{"compound": "PtCu3", "space_group": "Pm-3m", "system": "(111) surface, 4.2 Å film", "method": "DFT (r2SCAN)", "remark": "doubtful", "density of electronic states g(E) within roughly 0.2 eV on either side of the Fermi level [states/eV per atom]": 0.413}
{"compound": "RbNaMgO₂", "system": "thin (001)-oriented layer, about 9 Å thick (on the ordered crystal's own axes)", "method": "MVS", "electron affinity [eV]": 1.07}
{"compound": "TaNbN", "space_group": "P3̄m1", "method": "DFT-PBEsol", "c33 [GPa]": 444.0, "c44 [GPa]": 115.4, "Hill-averaged Poisson ratio": 0.296, "isotropic aggregate VP [km/s]": 6.061, "shear sound speed (polycrystalline) [km/s]": 3.262, "Debye temperature ΘD from the average sound velocity [K]": 457.5}
{"compound": "Ti₂VAu", "space_group": "P4₂/mmc", "method": "vdW-DF-cx", "density of electronic states g(E) within roughly 0.4 eV on either side of the Fermi level [states/eV per atom]": 1.038}
{"compound": "Nb₂Mo₂CN₃", "space_group": "P3m1", "system": "vanadium-for-niobium substitution (site 2 of 2), 25% V", "method": "optB88-vdW", "density of electronic states g(E) within roughly 0.4 eV on either side of the Fermi level [states/eV per atom]": 0.469}
{"compound": "La₂Rh₂Au", "space_group": "Cmmm", "system": "(1 1 0) surface, 11.4 Å film", "method": "HISS", "density of electronic states g(E) within roughly 0.2 eV on either side of the Fermi level [states/eV per atom]": 0.429}
{"compound": "Ba₂RhNi", "space_group": "R3m", "system": "(112̄0) surface, 4.2 Å film", "method": "DFT (r2SCAN)", "density of electronic states g(E) within roughly 0.2 eV on either side of the Fermi level [states/eV per atom]": 0.683, "degree of spin polarisation around EF [%]": -16.94, "largest on-site spin moment [Bohr magnetons]": 0.674}
{"compound": "Ba₃Ag₇In₂", "space_group": "R3̄m", "method": "DFT-PBEsol", "average volume per atom [Å3/atom]": 24.2}
{"compound": "MgIn₇", "space_group": "Fm3̄m", "system": "aluminum-for-magnesium substitution, 1 in 4", "method": "DFT (r2SCAN)", "ΔE_sub [eV]": 0.94}
{"compound": "Pt₈PdCu₂", "space_group": "C2/m", "system": "(0 0 1) surface, 11.8 Å film", "method": "PET-OMAD-S (machine-learned potential)", "surface energy σ [J m-2]": 2.07}
{"compound": "Fe₂CoNi₃", "space_group": "P3̄m1", "method": "DFT-PBEsol", "shear sound speed (polycrystalline) [km/s]": 3.292, "Debye temperature ΘD from the average sound velocity [K]": 498.0}
{"compound": "NiAu₄Cu₂", "space_group": "I4/mmm", "method": "DFT (r2SCAN)", "unit cell dimension a [Å]": 5.615, "lattice parameter c [Å]": 7.005}
{"compound": "CdZn₂STe₂", "space_group": "Imm2", "method": "PET-OMAD-S (machine-learned potential)", "formation enthalpy [eV atom⁻¹]": -0.47}
{"compound": "In₃Ga₄AsSb₆", "space_group": "Cm", "system": "neutral indium-on-antimony antisite defect (site 1 of 6), 42-atom cell", "method": "DFT-PBEsol", "average outward displacement of the defect's nearest neighbors [Å]": -0.028, "maximum host-atom displacement [Å]": 0.100}
{"compound": "Ba₂CdP₂", "space_group": "Cmc2₁", "method": "PET-MAD-S 1.6 (machine-learned potential)", "average volume per atom [Å3/atom]": 30.7}
{"compound": "Ca₂Pd₂TeSeO₁₂", "space_group": "C2", "method": "DFT-PBEsol", "average high-frequency dielectric constant": 5.230, "directionally averaged long-wavelength refractive index": 2.287}
{"compound": "WTi₃Mo₂C₆", "space_group": "C2/m", "system": "neutral vacancy on the carbon sublattice (next to 2 Mo, 3 Ti and 1 W), 36-atom cell, from the pure elements", "method": "PET-MAD-S 1.6 (machine-learned potential)", "energy of formation [eV]": -0.43}
{"compound": "zircon-type ScVO₄", "space_group": "I4₁/amd", "system": "calcium-for-vanadium substitution, 1 in 8", "method": "hybrid DFT (HSE06)", "mean dopant-site bond length (CN = 4) [Å]": 2.230, "volumetric strain based on volume per atom [%]": 2.905}
{"compound": "PdZnF₆", "space_group": "R3̄", "system": "(112̄0) surface, 5.0 Å film", "method": "DFT (r2SCAN)", "electron affinity [eV]": 7.19}
{"compound": "MgMn₂SnO₆", "space_group": "R3", "method": "HISS", "theoretical highest occupied to lowest unoccupied eigenvalue gap [eV]": 1.745, "largest on-site spin moment [Bohr magnetons]": 4.288}
{"compound": "Rb₂KAs", "space_group": "P6₃/mmc", "system": "(0001) surface, 10.7 Å film", "method": "HSE12s", "remark": "doubtful: it includes the strain energy of another functional's geometry", "surface energy σ [J m-2]": 0.16}
{"compound": "MgPtPd₄", "space_group": "Cmmm", "system": "(1 0 0) surface, 5.9 Å film", "method": "HISS", "work function Φ [eV]": 4.91}
{"compound": "Cs₂AgCuCl₆", "space_group": "I4/mmm", "method": "DFT-PBEsol", "589 nm reflectivity [%]": 12.75, "RI at 589 nm": 1.099, "extinction coefficient k at 589 nm": 0.795, "RI at 193 nm": 2.155, "extinction coefficient k at 193 nm": 0.398}
{"compound": "CaZnAs", "space_group": "C2/m", "system": "(0 1 0) surface, 4.2 Å film", "method": "r2SCAN+rVV10", "ionization potential [eV]": 3.15}